First-principles data

Crystal & Space group & System & Theory & Result \\
\hline
WMoSTe2Se & Pm & - & r2SCAN+D3(BJ) & atomic volume 22.9 Å³/atom \\
Cd3Zn2SSe4 & Cm & neutral Se interstitial, 30-atom cell, from the pure elements & DFT (r2SCAN) & defect formation energy 1.71 eV \\
(100) Hg3STe2 surface & I-4m2 & 4.5 Å film & LAK & IP 5.11 eV \\
Ta10CuPd & P-1 & - & MS-B86bl & density of states N(E) averaged over approximately EF ± 0.4 eV 0.813 states/eV per atom \\